Calculated properties

## half-Heusler HfNiSi
PET-OMat-S+D3(BJ) (machine-learned potential) results
volume per atom: 15.6 Å3/atom